Simulation summary

rev-vdW-DF2 gives a 6-atom In cluster on monolayer h-BN (lowest form found, unreacted with the surface) (remark: the same calculation in r2SCAN+rVV10 missed its lab check) an energy gain per atom on clustering of isolated adatoms (positive if clustering is favorable) of 1.32 eV, a detachment energy of one atom to an isolated adatom of 2.09 eV, an Eb/n relative to isolated gas-phase atoms (positive = bound) of 1.62 eV, a binding energy relative to separate adsorbed clusters of 4 and 2 atoms (positive if bound) of 2.36 eV and a binding energy relative to separate adsorbed clusters of 3 and 3 atoms (positive if bound) of 2.90 eV.